{"formula": "CuBaO2", "sg": "Cmmm, No. 65", "case": "+0.8% uniaxial strain parallel to [010]", "xc": "r²SCAN", "maximum first-shell Ba–neighbour separation r_max [Å]": 2.885, "mean strain normal to the load axis [%]": -0.190}
{"formula": "BaAu", "sg": "Pnma", "case": "+0.75% uniaxial strain along [010]", "xc": "r²SCAN", "maximum first-shell Ba–neighbour separation r_max [Å]": 3.435, "mean strain normal to the load axis [%]": -0.373}